[r2SCAN+rVV10] Ni2MoSe5 (P-3, trigonal): calculated density = 6.71 g/cm3, E_compound − E_competing phases = 54 meV per atom, E_coh per atom = 4.13 eV/atom, electronic DOS g(EF) = 0.24 per eV per atom
[AFQMC on cohesion (with the RPA's size correction)] TlAgMoS4 (I-4, tetragonal): auxiliary-field QMC cohesive energy E_coh = 3.81 eV/atom, correlation share of E_coh = 67 %
[DFT-r2SCAN] MnFe4B2P (I4/mcm, tetragonal): ΔHf = -0.32 eV/atom
[DFT-r2SCAN] Ga7Ge2 (C2/m, monoclinic): calculated density = 5.80 g/cm3, E_compound − E_competing phases = 36 meV per atom, E_coh per atom = 3.03 eV/atom, electronic DOS g(EF) = 0.18 per eV per atom
[DFT-HSE06] W2MoN6 (P-62m, hexagonal): calculated minimum direct band gap = 1.77 eV
[DFT-r2SCAN] Ba2Sr2BeO5 (Cmcm, orthorhombic): volume per atom = 17.1 A^3/atom
[r2SCAN+rVV10] GeV2Se5 (P2_1/m, monoclinic): calculated density = 5.46 g/cm3, E_compound − E_competing phases = 59 meV per atom, E_coh per atom = 4.11 eV/atom, electronic DOS g(EF) = 0.32 per eV per atom
[DFT-r2SCAN] KFeS2 (C2/c): bulk modulus = 21 GPa
[r2SCAN+rVV10] Zn5Te3Se2 (P2_1, monoclinic): calculated bandgap energy = 1.82 eV
[DFT-r2SCAN] Ag2CuF6 (Pnnn, orthorhombic) (remark: the magnetic order is undecided): max. atomic moment = 1.00 μ_B, saturation magnetisation μ_0M_s = 0.10 T
[DFT-r2SCAN] In4Os3TcO14 (R-3m): bulk modulus = 204 GPa
[DFT-r2SCAN] Ni4Sb3Te2 (P6_3/mmc, hexagonal): ΔHf = -0.26 eV/atom
[r2SCAN+rVV10] YAl3S6 (I41/acd): ΔHf = -1.44 eV/atom
[DFT-r2SCAN] Fe3Rh4In (I4/mmm, tetragonal): calculated density = 10.13 g/cm3, E_compound − E_competing phases = 25 meV per atom, E_coh per atom = 5.05 eV/atom, electronic DOS g(EF) = 0.86 per eV per atom
[DFT-r2SCAN] CaMnTiN3 (Cm) (remark: the magnetic order is undecided): max. atomic moment = 2.82 μ_B, saturation magnetisation μ_0M_s = 0.00 T, absolute value of the spin polarization at EF = 0.00 %
[DFT-r2SCAN] Nb2Cr4C3 (P4/nmm, tetragonal): ΔHf = -0.24 eV/atom
[DFT-r2SCAN] ScGa3N4 (Pmc2_1, orthorhombic): ΔHf = -0.93 eV/atom
[r2SCAN+U] InTi2RuO5 (C2/m, monoclinic): net magnetization = 0.00 μB per atom
[r2SCAN+U] MnAlBO5 (Pnma, orthorhombic): calculated density = 3.87 g/cm3, E_compound − E_competing phases = 71 meV per atom
[DFT-PBEsol] K12Ti13Te26 (R-3, rhombohedral): calculated density = 4.96 g/cm3, E_compound − E_competing phases = 41 meV per atom, electronic DOS g(EF) = 0.43 per eV per atom
[DFT-r2SCAN] Fe4Ru3Pd (P-6m2): G = 88 GPa, elastic modulus (E) = 229 GPa
[r2SCAN+U] Li10MnVO7 (P3m1, trigonal): calculated density = 2.97 g/cm3, E_compound − E_competing phases = 40 meV per atom
[DFT-r2SCAN] Zr3TiN5 (Cmcm, orthorhombic): calculated density = 6.23 g/cm3, E_coh per atom = 6.89 eV/atom, electronic DOS g(EF) = 0.168 per eV per atom
[DFT-r2SCAN] Mn3B (Pnma, orthorhombic): ΔHf = -0.22 eV/atom